When the entrance-channel complex of the gas-phase HfCl4 + Si(OCH3)(OSiH3)3 → Hf(OSi(OSiH3)3)Cl3 + CH3Cl reaction (singlet; second reactant: a molecular model of a methoxy group; surface modeled: silica) is calculated with r²SCAN-D4//ωB97X-D3(BJ) (remark: not checked against measurements), the ΔH_298 with respect to the isolated reactants is -82.9 kJ mol⁻¹.
We ran HSE06 on r²SCAN geometries on an O atom (bonded to 2 Ga and 2 Zn; 3.66 Å from the defect) at interstitial H (charge +1; as a hydroxyl; nearest metals Ga at 2.2 Å, Zn at 2.4 Å, Zn at 2.5 Å, Zn at 2.6 Å and Ga at 2.7 Å) in amorphous Ga-Zn mixed oxide with a molar Ga-to-Zn ratio of 1:1 (remark: such values missed their lab check; a learned potential made the glass) and found that its ¹⁷O quadrupolar coupling constant C_Q is 3.42 MHz.
We ran scalar-relativistic r²SCAN on an isolated pair of neutral Zn and Hg atoms (lowest electronic state found, the interaction energy over the bare nuclei's repulsion) (remark: not checked against measurements) and found that its screening function of the repulsive pair potential at 1.4 Å is 0.00140, its screening function of the repulsive pair potential at 1.5 Å is 0.000973, its screening function of the repulsive pair potential at 1.6 Å is 0.000676, its screening function of the repulsive pair potential at 1.8 Å is 0.000321, its screening function of the repulsive pair potential at 2 Å is 0.000148 and its screening function of the repulsive pair potential at 2.2 Å is 6.39e-05.
We ran r²SCAN-D4//ωB97X-D3(BJ) on gaseous Te2 (name: ditellurium) (remark: this method's mean absolute error is over its lab check's limit) and found that its electron affinity (adiabatic) is 2.06 eV.
When a surface O atom (bonded to H and Si, and to Al of the adsorbate; 0.1 Å below the adsorbate-free surface's top heavy atom) beside the adsorbed product of the step O-AlEt2* + NH3 → O-AlEt(NH2)* + C2H6 (earlier: AlEt3 monomer binds at O-H and loses Et as C2H6) on α-cristobalite SiO2(101) with 4.9 single silanols per nm² (coverage 0.61 per nm²) is calculated with r²SCAN on r²SCAN+rVV10 geometries (remark: the product may have lower forms), the Bader atomic charge q(O) in the electronic ground state is -1.53 e and the final-state partial charge on O from Bader analysis, including the charge of the core hole is -0.98 e.
When a Cl atom (bonded to Zr of the surface; accepting an H bond from O; one of 2 alike) of reacted SiH2Cl2 (split into SiH2 (on O) and 2 × Cl (on Zr)) on hydroxylated (-111) face of monoclinic-phase ZrO2 bearing 4.5 bridging OH groups per square nanometer (coverage 0.75 per nm²) is calculated with HSE06 ΔSCF on r²SCAN+rVV10 geometries (remark: not checked against measurements; other products may be lower), the Cl 2p3/2 binding energy minus that of Cl bonded to Si in gaseous SiH2Cl2 is -4.20 eV.
When the gas-phase reaction LaI3 + NH3 → LaI2(NH2) + HI is calculated with CCSD(T)//PBE0-D3(BJ) (remark: not checked against measurements), the ΔH_rxn at 298 K is 108.4 kJ mol⁻¹.
We ran rev-vdW-DF2//r²SCAN+rVV10 on the reaction Cl* + H* → HCl(g) (recombinative desorption) at neighbouring atoms of two dimers in one row (Si-Cl and Si-H) on otherwise clean Si(001) surface in its 2×1 reconstruction under +1.5% in-plane strain (2.44 nm² cell) (remark: r2SCAN+rVV10 missed its lab check on barriers; no saddle was found) and found that its energy barrier is 2.42 eV.